Within r2SCAN+rVV10, the band of the antisymmetric C-H stretch of CH3 bonded to O (4 modes per cell) at the reacting site after the step O-Hf(OMe)3* + H2O → O-Hf(OH)(OMe)2* + MeOH (earlier: Hf(OMe)4 monomer binds at O-H and loses OMe as MeOH) on Q³ α-cristobalite SiO2(101) surface (4.9 SiOH nm⁻²) (1.6 nm² supercell) (remark: such values missed their lab check in r2SCAN+rVV10; the product may have lower forms) is found to have a harmonic freq. (intensity-weighted avg.) of 3059 1/cm, a Morse-estimated fundamental ν_01 of 2927 1/cm and a harmonic freq. (deuterated, H → D) of 2270 1/cm.